Simulation summary

When a sheet of Ge4 S2 Se1 Te1 (space group No. 6) (layer number N = 1) is calculated with rev-vdW-DF2 (remark: doubtful), the ionisation energy is 4.37 eV.

When a (0001) film of In2O3 (about 10 Å thick, with Ga for the outermost In) is calculated with PBE, the ionisation energy is 6.98 eV.

When a sheet of ZrSSe (space group R3m) (1 layer) is calculated with LDA, the cleavage energy Ecl is 0.27 J/m².

We ran HSEsol on Bi2 O2 Se1 (100) (space group No. 139) (film 7.7 angstroms in thickness) and found that its theoretical lowest direct band-gap energy E_dir is 2.263 eV.